Calculated properties

At the rigid-ion Morse (force field) level, barium strontium titanium oxide (Ba2SrTi3O9) (Amm2) (remark: doubtful) shows a modulus of rigidity (Hill average) of 89.34 GPa, a Young's modulus E in the Hill approximation of 226.9 GPa, a ν (Hill average) of 0.270, a vL (polycrystal) of 7.041 km s⁻¹, a vt (polycrystal) of 3.952 km s⁻¹ and a Debye temperature from elastic wave velocities of 563.0 K.
According to LDA, In6PAs5 (P3m1) has a modulus of rigidity (Hill average) of 28.06 GPa, a Young's modulus E in the Hill approximation of 73.02 GPa, an elastic stiffness constant C11 of 104.5 GPa, an elastic stiffness constant C12 of 42.76 GPa, an elastic stiffness constant C13 of 36.09 GPa and an elastic stiffness constant C33 of 111.6 GPa.